Computed values

With r²SCAN-D4//ωB97X-D3(BJ), we obtain for the reaction PtO(OH)(g) + e⁻ → Pt(OH)⁺(g) + O⁻(g) + e⁻ (remark: not checked against measurements) a thermochemical threshold at 0 K of 12.66 eV.

Calculations on acetone adsorbed on bare cubic TaN(100), distorted (coverage 0.65 per nm², intact) with rev-vdW-DF2 (remark: the same calculation in r2SCAN+rVV10 missed its lab check; the thin slab distorts; the surface is metastable, as it has a lower form) yield an Ead (negative values indicate attraction to the surface) of -2.06 eV.

With r2SCAN meta-GGA, we obtain for lead-doped HfO₂, antipolar orthorhombic phase (Pbca), 3.12% of cation sites doped, 1.56% of oxygen sites vacant as compensation (fully relaxed Hf₃₁PbO₆₃ supercell, one special quasi-random structure) (remark: not checked against measurements) a minimum pseudocubic lattice parameter of 5.003 Å, a bpc (apc ≤ bpc ≤ cpc) of 5.084 Å and a largest pseudocubic lattice parameter of 5.245 Å.

With RPBE ΔSCF on r²SCAN+rVV10 geometries, we obtain for a Si atom (in C7H20NSi, which has no bond to the surface; bonded to 3 C and N) of reacted SiMe3(NEt2) (turned into C7H20NSi (with H from the slab, with no bond to the surface)) on 1 ML H(fcc)/Ru(0001) (θ = 0.99 nm⁻²) (remark: not checked against measurements; other products may be lower; the hole is probably overscreened in this small cell; a charge-transfer final state, so the main line may lie higher) a core-level Si 2p3/2 binding-energy shift (relative to Si bonded to N and 3 C in gaseous SiMe3(NEt2), after adding the adsorbate-free surface's work function) of 1.72 eV.

With ωB97M-V//ωB97X-D3(BJ), we obtain for the gas-phase dissociative ionization e⁻ + Zr(OEt)2 → Zr(OEt)⁺ + OEt + 2 e⁻ (remark: not checked against measurements; a ground state's spin is unsure; spin-contaminated; a structure keeps a stray imaginary mode) a thermochemical threshold at 0 K of 10.77 eV.

Calculations on the 6-cation-layer rutile (P42/mnm) TiO₂(100) slab in vacuum (2×2 lateral supercell (A = 54 Å²), top and bottom surfaces each carrying 3 H₂O) with r²SCAN+rVV10 (remark: the same calculation in HSE06 missed its lab check; sensitive to the arrangement of H; the k-mesh can miss a band edge) yield an IE from the bulk valence band edge (two-face mean) of 6.51 eV.

With rev-vdW-DF2, we obtain for Al(C2H5)Cl2 adsorbed on Al-terminated Al3Ta(110) (remark: this method missed its lab check on binding energies) an adsorption Gibbs free energy ΔG_ads(T, p) at T = 200 °C and p = 10 Pa, harmonic approximation of -0.70 eV, an adsorption Gibbs free energy ΔG_ads(T, p) at T = 300 °C and p = 10 Pa, harmonic approximation of -0.42 eV and an adsorption Gibbs free energy ΔG_ads(T, p) at T = 400 °C and p = 10 Pa, harmonic approximation of -0.15 eV.

Calculations on cubic rocksalt (B1) AlN with 4.17% erbium substitution on the cation sublattice (fully relaxed Al₄₆Er₂N₄₈ supercell, one special quasi-random structure) with DFT (PBEsol) (remark: not checked against measurements) yield a cell length a of 4.092 Å.

With r²SCAN+rVV10, we obtain for a slab model of the antipolar orthorhombic Pbca HfO₂ (100) surface (free-standing, 6 cation layers) (indexed with a = 10.0 Å, b = 5.2 Å, c = 5.0 Å, 1 × (3 O → 2 N) per face per 26 Å² cell) (remark: not checked against measurements) a cation layer 1–2 spacing (surface layer = 1, avg. of both sides) of 2.285 Å, a cation layer 2–3 spacing (surface layer = 1, avg. of both sides) of 2.670 Å and a cation layer 3–4 spacing (surface layer = 1, avg. of both sides) of 2.310 Å.

With harmonic transition-state theory on rev-vdW-DF2, we obtain for the surface reaction Ir(CH₂CHCH₂)(CO)₃* → Ir(CH₂CHCH)(CO)₃* + H* on the Si-terminated IrSi(011) surface (axes b < a < c) (remark: this method missed its lab check on barriers) a log10 k_fwd (s⁻¹) at 200 °C of -2.7, a log10 k_fwd (s⁻¹) at 300 °C of 0.2, a log10 k_fwd (s⁻¹) at 400 °C of 2.2, a log10 of the reverse reaction rate per site in s⁻¹ at unit coverages and 300 °C of 1.1 and a log10 of the reactive sticking coefficient at 300 °C of 0.0.

Calculations on a H interstitial defect next to Ti substituting for Si (Hᵢ–Ti_Si) in β-N₄Si₃ [P6₃/m] (charge +1, C1 symmetry, local vibrational mode: the 4th highest of 4, mostly of atoms other than the defect's H, in a phonon gap) with r2SCAN meta-GGA (remark: its lab check passed, but had no case like this) yield a harmonic vibrational wavenumber of 817 cm-1.

With r²SCAN with HSE06 band edges, we obtain for N substituting for O (N_O) in ordered Hf₀.₅Zr₀.₅O₂ [P2₁] (ordered alloy, lattice site 2a, coordination shell Zr ×2, Hf ×1, O ×1 at avg. 2.21 Å, best-case growth for forming this defect, Δμ(N) = -1.03 eV, Δμ(O) = -4.13 eV w.r.t. the pure elements) (remark: not checked against measurements) a formation energy at the VBM for charge state +4 of -3.38 eV, a formation energy at the VBM for charge state +3 of -2.49 eV, a formation energy at the VBM for charge state +2 of -1.05 eV, a formation energy at the VBM for charge state +1 of 0.56 eV, a formation energy at the VBM for charge state 0 of 2.23 eV and a formation energy at the VBM for charge state -1 of 4.42 eV.

Calculations on the gas-phase dissociative ionization e⁻ + MoCpF → MoCp + F⁺ + 2 e⁻ with CCSD(T)//ωB97X-D3(BJ) (remark: not checked against measurements; some of this molecule's thresholds have a large triples correction) yield a thermochemical threshold at 0 K of 23.91 eV.

With scalar-relativistic CCSD(T), we obtain for an isolated pair of neutral Ca and Zr atoms (lowest electronic state found, relative to the separate atoms) (remark: not checked against measurements) a pair interaction energy at an interatomic distance of 0.9 Å of 203.5 eV, a pair interaction energy at an interatomic distance of 1 Å of 133.0 eV, a pair interaction energy at an interatomic distance of 1.1 Å of 88.43 eV, a pair interaction energy at an interatomic distance of 1.2 Å of 59.25 eV, a pair interaction energy at an interatomic distance of 1.3 Å of 40.24 eV and a pair interaction energy at an interatomic distance of 1.4 Å of 27.46 eV.

Calculations on CsCl-type BeRh with DFT (PBEsol) (remark: not checked against measurements) yield a squared free-carrier (Drude) plasma energy of 76.0 eV².

Calculations on a Fe interstitial defect (Feᵢ) in alpha-Al₂O₃ [R3̄c] (charge -1, spin 1/2, about C1 symmetry, nucleus: Al with 4 O at 1.79 to 2.04 Å and 1 Fe at 2.16 Å, 2.16 Å from the atom with the most spin) with DD-PBE0 on HSE06 geometries (remark: this charge is never the stable one; the isotropic part lacks core polarization) yield a ²⁷Al isotropic hyperfine coupling constant of -388 MHz and a ²⁷Al anisotropic hyperfine constant b (A∥ = a + 2b) of -10.9 MHz.